[HSE12s] CdBr2 (R-3m): electron effective mass = 0.30 m0
[PBEsol] GaAl3B2P6 (C2), neutral Al vacancy (site 1 of 3), 36-atom cell, from the pure elements: energy of formation = 3.03 eV
[PBEsol] Ga2AlP2As (P3m1), C substituting for P (site 3 of 4), 1 in 12 (remark: doubtful): substitution energy E_sub = 2.83 eV
[r2SCAN+rVV10] PbFe2P4O14 (No. 2), neutral missing O atom (V_O) (site 5 of 7), periodic cell with 42 atoms (remark: not the ground state): total spin moment per cell = 20 Bohr magnetons, largest on-site spin moment = 4.126 Bohr magnetons
[TASK] rock-salt KCl (Fm-3m): calculated widest band gap in the vicinity of the Fermi level = 8.766 eV, calculated gap between the highest occupied and lowest unoccupied levels = 8.766 eV; vs experiment: band gap 8.4 eV (direct)
[r²SCAN] Ti2GaSi3 (No. 38): density of states within about 0.2 eV of the Fermi energy = 0.311 states/eV per atom
[PET-OMat-S+D3(BJ) (machine-learned potential)] In2SnSe (No. 122): elastic stiffness c44 = 19.57 GPa, polycrystalline Poisson's ratio ν (Hill average) = 0.345, polycrystalline longitudinal elastic wave velocity v_l = 3.262 km/s, polycrystalline transverse sound velocity = 1.585 km/s, Debye temperature from elastic wave velocities = 165.1 K
[HSE06] Ga3PAs2 (Cmc21): calculated band gap = 1.54 eV
[HSE06] Nb2V3Tl (No. 38): density of states within about 0.4 eV of the Fermi energy = 0.538 states/eV per atom, V5Tl–Nb5Tl mixing energy (Cmmm endmembers as reference) = 43.48 meV atom⁻¹
[SCAN] hafnium(IV) selenide (No. 166), 2D sheet, 1-layer-thick film: ionization potential = 5.85 eV
[PBEsol] Sr2Mn4SiGe3 (No. 38) (remark: doubtful: it relaxed to a cell whose proportions differ from the given one's by over 8%): formation energy per atom = -0.32 eV/atom
[PET-MAD-S 1.6 (machine-learned potential)] CaRhP (I41md): V/N = 19.2 Å³/atom
[HSE06] Pb7Se2Te5 (No. 2), Sb on the Pb site (Sb_Pb) (site 1 of 4), 1 of 14 replaced (remark: doubtful: it includes the strain energy of another functional's geometry): substitution energy E_sub = 1.65 eV
[r2SCAN+SOC] ZrNbSi2As2 (No. 99), Hf on the Zr site (Hf_Zr), 1 of 4 replaced: density of states within about 0.4 eV of the Fermi energy = 0.263 states/eV per atom
[MACE-MPA-0 (machine-learned potential)] BaMnFeAs2 (No. 119), Cd on the Mn site (Cd_Mn), 1 of 5 replaced: substitution energy E_sub = 1.23 eV
[r²SCAN] V6Mo (C2/m), (100) surface, 17.8 Å film: E_surf = 3.04 J m⁻²
[HSE06] Ti5GeSb2 (101) (No. 140), 9.2 Å thick film: calculated band gap = 0.00 eV
[HSE06] InAl4N4As (No. 82): directionally averaged hole effective mass (harmonic mean) = 1.903 m0
[HSE06] Hf2ZrTiTe8, neutral Te vacancy (next to 2 Hf and 1 Ti) in a sheet, 36-atom cell: density of states within about 0.4 eV of the Fermi energy = 0.323 states/eV per atom
[PBEsol] SnGe9 (No. 44), neutral missing Ge atom (V_Ge) (site 5 of 5), 30-atom host supercell, Ge-rich regime (remark: doubtful: it relaxed to a cell whose proportions differ from the given one's by over 8%): energy of formation = 2.42 eV
[r2SCAN+rVV10] Ru2NiCuAl2 (No. 99): density of states within about 0.4 eV of the Fermi energy = 0.863 states/eV per atom
[PBEsol] double perovskite CaHe2ZrF6 (remark: without LO-TO splitting): highest Γ-point phonon frequency = 618 cm-1
[PBEsol+D3] boron subphosphide (No. 166): directionally averaged hole effective mass (harmonic mean) = 0.721 m0
[r2SCAN-L] ZrPd6In (No. 123), Nb on the Zr site (Nb_Zr), 1 of 4 replaced (remark: doubtful: it includes the strain energy of another functional's geometry): substitution energy E_sub = 1.45 eV